| compound | space group | system | method | distance between the B-N neighbours that the load stretches most (at 0% shear strain) [Å] | distance between the B-N neighbours that the load stretches most (at 1.4% shear strain) [Å] |
|---|---|---|---|---|---|
| BN | P63/mmc | layered hexagonal structure, in shear on (10-10) along [-12-10], other stresses relaxed | r2SCAN+rVV10 | 1.443 | 1.448 |